Formula; System; Method; Remark; Initial-state ΔBE(O 1s) vs. the O mean in the defect-free film [eV]; ΔE_B(O 1s, initial state) with respect to the same site in the defect-free cell [eV]
non-crystalline InGaZnO₄ formed by cooling at 270 kelvin per picosecond; "O atom (of a hydroxyl; neighbours Ga at 1.92 Å (which has 5 O), Zn at 2.01 Å (4 O), In at 2.50 Å (5 O); H at 0.971 Å; 0.97 Å from the defect) at interstitial H (charge -1; as a hydroxyl; nearest metals Zn at 2.4 Å, Ga at 2.4 Å, Ga at 2.5 Å, In at 2.7 Å and Zn at 2.7 Å)"; r2SCAN; "not checked against measurements; a learned potential made the glass; the structure isn't a minimum in HSE06; it may ionize in a larger cell; metals trap two of the electrons, and in HSE06 such forms are almost never as stable as charge +1; without the cell's charged background, about 0.2 eV higher per unit of positive charge; with the core hole its sign may differ"; 0.99; 1.25